Simulation summary

When the gas-phase reaction Al(CH3CH(CH2)CH3)2(hfac) → Al(CH3CH(CH2)CH3)(CH3CHCH2)(hfac) + CH3 (hfac: hexafluoroacetylacetonate) is calculated with optB88-vdW//PBE0-D3(BJ) (remark: not checked against measurements), the Δ_rH(298 K) is 251.9 kJ mol⁻¹.
We ran ωB97M(2)//PBE0-D3(BJ) on the gas-phase reaction GaBr3 + HF → GaFBr2 + HBr and found that its ΔH_rxn at 298 K is 41.6 kJ mol⁻¹.
We ran CCSD(T)//ωB97X-D3(BJ) on the addition MoO2I2(g) + SiH4(g) → MoH(O)(SiH3O)I2(g) (remark: not checked against measurements) and found that its Δ_rH(298 K) is -52.4 kJ mol⁻¹.
When the gas-phase reaction AlI → Al + I is calculated with CCSD(T)//PBE0-D3(BJ) (remark: not checked against measurements), the Δ_rH(298 K) is 351.4 kJ mol⁻¹.
When the gas-phase reaction HCl + SiF(OSiH3)3 → HF + SiCl(OSiH3)3 (second reactant: a molecular model of a fluoride; surface modeled: silica) is calculated with ωB97M-V//ωB97X-D3(BJ) (remark: not checked against measurements), the Δ_rH(298 K) is 52.6 kJ mol⁻¹, the reaction free energy ΔG at 100 °C and 1 bar is 47.0 kJ mol⁻¹, the reaction free energy ΔG at 200 °C and 1 bar is 45.9 kJ mol⁻¹, the reaction free energy ΔG at 300 °C and 1 bar is 44.9 kJ mol⁻¹ and the reaction free energy ΔG at 400 °C and 1 bar is 44.0 kJ mol⁻¹.
When the gas-phase reaction Zn(NHtBu)2 → Zn(NH2)(NHtBu) + Me2C=CH2 is calculated with r2SCAN-D4//PBE0-D3(BJ) (remark: not checked against measurements), the ΔH_rxn at 298 K is 63.1 kJ mol⁻¹.
We ran rev-vdW-DF2//PBE0-D3(BJ) on the gas-phase reaction CH3N(CH3)CH2CHNCH3 → HN(CH3)2 + CH3NCCH2 (remark: not checked against measurements) and found that its Δ_rH(298 K) is 86.1 kJ mol⁻¹.
We ran CCSD(T)//PBE0-D3(BJ) on the gas-phase reaction NiBr2 + NH3 → NiBr(NH2) + HBr (remark: not checked against measurements; the program warned about an electronic state) and found that its ΔH_rxn at 298 K is 74.8 kJ mol⁻¹.
When the gas-phase reaction Ti(MeCp)Et3 → Ti(MeCp)HEt2 + C2H4 is calculated with ωB97M(2)//PBE0-D3(BJ) (remark: not checked against measurements), the ΔH_rxn at 298 K is 115.9 kJ mol⁻¹.
When the gas-phase reaction HfCpCl3 + Si(CH3)(OSiH3)3 → Hf(CH3)Cl3 + Si(OSiH3)3(cyclo[CHCHCHCHCH]) (second reactant: a molecular model of a methyl; surface modeled: a low-k organosilicate) is calculated with PW6B95-D3(BJ)//ωB97X-D3(BJ) (remark: not checked against measurements), the Δ_rH(298 K) is 189.4 kJ mol⁻¹.
When the gas-phase reaction GaI3 + H2O → GaI2(OH) + HI is calculated with ωB97M-V//PBE0-D3(BJ) (remark: not checked against measurements), the ΔH_rxn at 298 K is 66.1 kJ mol⁻¹, the reaction free energy at 298 K and 1 bar is 62 kJ mol⁻¹, the reaction free energy at 500 K and 1 bar is 58 kJ mol⁻¹ and the reaction free energy at 700 K and 1 bar is 53 kJ mol⁻¹.
We ran ωB97M(2)//PBE0-D3(BJ) on the gas-phase reaction TiH4 + H2O → TiH3(OH) + H2 (remark: not checked against measurements) and found that its ΔH_rxn at 298 K is -206.9 kJ mol⁻¹.